DFT results

Within HSE06-D3(BJ) on r2SCAN+rVV10 geometries, single C atom on free-standing 1H-WSe2 (monolayer), two Se vacancies, one per face, at the shortest possible distance (remark: r2SCAN+rVV10 missed the one such barrier measured; bonds of the sheet break open; only between two bound sites, not for getting free; partly strain, at r2SCAN+rVV10's lattice constant) is found to have a barrier to pass through the sheet from where it lands of 0.28 eV.
Zr/1H-WS2 free-standing monolayer with a four-S vacancy cluster made of two adjacent empty columns (one Zr atom) was studied in r2SCAN+rVV10 (remark: not checked against measurements; a trap on the path costs more to leave; leaving the opening costs more), where its barrier to pass through the sheet from where it lands equals 3.36 eV.
single Re atom on freestanding monolayer 1H-MoTe2 with a V_Mo defect was studied in r2SCAN+rVV10 (remark: not checked against measurements; a trap on the path costs more to leave; leaving the opening costs more), where its barrier to pass through the sheet from where it lands equals 0.45 eV.
single Zr atom on Se-deficient freestanding monolayer GaSe, one Se atom removed from the top surface was studied in r2SCAN+rVV10 (remark: not checked against measurements; a trap on the path costs more to leave; from below, a trap on the path costs more to leave; assumes that the spin changes freely), where its barrier to pass through the sheet from where it lands (from above) equals 2.17 eV and its barrier to pass through the sheet from where it lands (from below) equals 0.21 eV.
single P atom on free-standing 1H-WSe2 (monolayer), two Se vacancies, one per face, at the shortest possible distance was studied in HSE06-D3(BJ) on r2SCAN+rVV10 geometries (remark: r2SCAN+rVV10 missed the one such barrier measured; bonds of the sheet break open; only between two bound sites, not for getting free; leaving the opening costs more; partly strain, at r2SCAN+rVV10's lattice constant), where its barrier to pass through the sheet from where it lands equals 1.23 eV.
h-BN monolayer, free-standing, with a 21.8° tilt grain boundary of 5- and 7-membered rings with like-atom N-N bonds, and one Re atom was studied in HSE06+rVV10 on r2SCAN+rVV10 geometries (remark: not checked against measurements; the saddle is unconfirmed; a trap on the path costs more to leave; from below, a trap on the path costs more to leave; assumes that the spin changes freely), where its barrier to pass through the sheet from where it lands (from above) equals 1.54 eV and its barrier to pass through the sheet from where it lands (from below) equals 1.33 eV.
Within r2SCAN+rVV10, one Hf atom on free-standing monolayer h-BN with a four-atom hole (one N and its three neighbours) whose 6 rim atoms are replaced by O (remark: not checked against measurements; assumes that the spin changes freely) is found to have a barrier to pass through the sheet from where it lands of 0.48 eV.
a single Pb atom on free-standing graphene with a divacancy co-doped by N and O alternating over its 4 rim sites was studied in RPBE on r2SCAN+rVV10 geometries (remark: not checked against measurements), where its barrier to pass through the sheet from where it lands equals 2.27 eV.